(111)-oriented bixbyite In2O3 with a bare surface, intact adsorbed SiMe2(NMe2)2, adsorption density 0.56 nm⁻² by r²SCAN on r²SCAN+rVV10 geometries → adsorbate-induced vacuum level shift relative to the adsorbate-free surface -0.90 eV